Calculated properties

formula & case & method & remark & log10 of the uptake rate on Mo(110) over that on bare Al2O3 (250 °C) \\
\hline
bare Mo(110) versus bare amorphous Al2O3 & initial uptake of MoCl5 after the inhibitor aniline (100 Pa; a full layer wherever it stays), precursor at 10 Pa & transition-state theory on r²SCAN+rVV10 (no better than guessing on published processes) & this method missed its lab check on sticking probabilities; first steps on ideal surfaces, not a film's selectivity; one patch of a glass that a learned potential made; this approach missed its lab check on selectivity; uptake on bare Al2O3 may be too high & 0.0 \\